Computed values

Crystal; Space group; Functional; Average volume per atom [Å³/atom]
Be2BrCl3; C2; HSE06 hybrid DFT; 23.0